{"formula": "L12 Fe₃Ga", "case": "magnetic ordering: UUD", "xc": "SOGGA", "magnetic moment [μB/atom]": 0.45}
{"formula": "intermetallic RuCu₅Pd₃", "sg": "Imm2", "xc": "TASK", "magnetic moment [μB/atom]": 0.32}
{"formula": "La₂MnZnAs₂S₂", "sg": "P4̄m2", "case": "+1% (100) biaxial strain, out-of-plane dimension fixed", "xc": "DFT (PBEsol)", "magnetic moment [μB/atom]": 0.00}
{"formula": "intermetallic Fe₃Co₃PdNi₅", "sg": "Pmm2", "case": "8 GPa", "xc": "DFT (PBEsol)", "magnetic moment [μB/atom]": 1.37}
{"formula": "intermetallic Mg₂GdAu", "sg": "I4/mmm", "xc": "WC", "magnetic moment [μB/atom]": 0.00}
{"formula": "RhPtNiGa", "sg": "F-43m", "case": "+0.75% biaxial strain in the (110) plane", "xc": "DFT (PBEsol)", "magnetic moment [μB/atom]": 0.23}
{"formula": "intermetallic RuCoCuAl", "sg": "P4mm", "case": "[001], [110] shear strain component = +4.5%", "xc": "r2SCAN meta-GGA", "magnetic moment [μB/atom]": 0.55}
{"formula": "Ag₂CoSiTe₄", "sg": "I4̄2m", "xc": "BLYP", "magnetic moment [μB/atom]": 0.35}
{"formula": "Sb2CrO2S3", "sg": "I4/mmm", "case": "spins alternating (110) planes", "xc": "r2SCAN meta-GGA", "magnetic moment [μB/atom]": 0.00}
{"formula": "C₄H₁₂Br₄CuN₂", "sg": "C2/c", "case": "3 GPa", "xc": "DFT-LDA", "magnetic moment [μB/atom]": 0.04}
{"formula": "MgCo₆GaC₂ (magnesium cobalt gallium carbide)", "sg": "Fm3̄m", "case": "+3% uniaxial deformation along [111]", "xc": "BEEF-vdW", "magnetic moment [μB/atom]": 0.11}
{"formula": "intermetallic FePd₂Ni", "sg": "P2/m", "xc": "HSE06 hybrid DFT", "magnetic moment [μB/atom]": 1.21}
{"formula": "intermetallic Eu₂Ni₃", "sg": "P3̄m1", "xc": "DFT (PBEsol)", "magnetic moment [μB/atom]": 2.78}
{"formula": "Cd3MnS3Se", "sg": "Amm2", "case": "-1% biaxial strain in the (001) plane", "xc": "DFT (PBEsol)", "magnetic moment [μB/atom]": 0.62}
{"formula": "Fe3Ir", "sg": "P4/mmm", "case": "+1.2% biaxial strain in the (001) plane", "xc": "TM", "magnetic moment [μB/atom]": 2.25}
{"formula": "Sr₃MgFe₂O₉ (strontium magnesium iron oxide)", "sg": "P3m1", "xc": "r2SCAN meta-GGA", "magnetic moment [μB/atom]": 0.00}